Calculated properties

When Cr3B4 (Immm, No. 71) is calculated with PBE, the density of states within about 0.2 eV of the Fermi level is 0.638 states/eV per atom. When CdZn5S4Se2 (Cm, No. 8) is calculated with Stillinger-Weber (force field), the bulk modulus is 78 GPa. We ran MACE-MPA-0 (machine-learned potential) on ordered HfSn0.5Ge0.5O4 (Immm, No. 71) and found that its volume is 12 Å³ per atom. We ran PET-OMAD-S (machine-learned potential) on the (11-20) surface of Sc2Y (R-3m) (8.4 Å film) and found that its surface energy is 1.2 J/m². When bulk GeO2 (rutile, P42/mnm) is measured, the optical gap is 5.35 eV (direct-allowed transition). When the (101) surface plane of rutile germanium oxide (9.7 Å film) is calculated with LDA, the calculated band gap is 1.4 eV. We ran r²SCAN+D4 on C_N (site 2 of 3) in GaAl5N6 (P31m, No. 157) (16.7% C) and found that its net spin moment of the cell is 1 μB and its largest spin moment on one atom is 0.312 μB. When V2HfTa2C5 (Imm2, No. 44) is calculated with MACE-MPA-0 (machine-learned potential) (remark: without LO-TO splitting), the highest zone-center phonon frequency is 688 cm⁻¹. We ran HSE06@PBE on a sheet of BiSbSe3 (R3m) (1 layer) and found that its calculated band gap is 1.2 eV.